We ran r2SCAN+D3(BJ) on Hf2SSeTe2 (space group P3m1) and found that its lowest optical phonon at the zone centre (negative if imaginary) is 13.60 cm⁻¹. We ran hybrid DFT (HSE06) on MoPt3Se2Te6 (space group P3m1) and found that its theoretical band gap is 0.0 eV. We ran DFT (r2SCAN) on RbZn2BO3Cl2 (space group R32) (at 1.5 GPa) and found that its static dielectric constant is 5. We ran DFT (PBEsol) on HfGeO4 (space group Pmn21) and found that its hole mass (harmonic mean over directions) is 1.862 m_e.